Simulation summary

Task: estimate the r²SCAN+rVV10 result for a film of CaZn2As2(0001) [P-3m1] on InP(111)A [F-43m], fit 2.
Answer: interfacial work of separation 1.01 J m⁻², closest atomic contact across the interface 2.51 angstrom and interfacial dipole shift 0.514 eV

Q: What does HSE06 with r²SCAN's spin-orbit shift give for ZrS2 on MoS2?
A: The calculated band gap Eg of MoS2 is 2.07 eV and the calculated band gap Eg of ZrS2 is 1.98 eV.

Q: What does r²SCAN+rVV10 give for a film of La2Hf2O7(110) [Fd-3m] on Ga2Se3(010) [Cc]?
A: The interfacial work of separation is 0.756 J m⁻², the closest atomic contact across the interface is 1.84 angstrom and the interfacial dipole shift is -1.20 eV.

Task: estimate the r²SCAN+rVV10 result for P-3m1 PtS2(0001) on Fm-3m MgO(100).
Answer: interfacial work of separation 0.458 J m⁻², closest atomic contact across the interface 2.85 angstrom and interfacial dipole shift 0.220 eV

Task: estimate the r²SCAN+rVV10 result for a film of KAs(010) [P212121] on ZrSiO4(100) [I41/amd].
Answer: interfacial work of separation 0.407 J m⁻², closest atomic contact across the interface 2.57 angstrom and interfacial dipole shift -1.66 eV

Q: What does derived from HSE06 and from an estimate of the branch point (r²SCAN+rVV10) give for wurtzite CdTe (P63mc)?
A: The shifted branch-point energy relative to the valence band maximum is 1.042 eV.

Task: estimate the r²SCAN+rVV10 result for a film of Ga(001) [Cmce] on GaAs(110) [F-43m] (remark: this method failed a lab check: work of separation).
Answer: interfacial work of separation 0.821 J m⁻²

Task: estimate the r²SCAN+rVV10 with HSE06 band edges result for P-3m1 Sb2Te(0001) on F-43m ZnS(110) (remark: this method failed a lab check: a barrier's change between two metals on one substrate).
Answer: n-type Schottky barrier height 1.57 eV and p-type Schottky barrier height 1.84 eV